We ran r²SCAN on HfRhSn [P-62c] and found that its density is 11.88 g/cm³, its energy above competing phases is -29 meV/atom, its cohesive energy is 5.79 eV/atom and its states at Fermi level is 0.38 per eV per atom.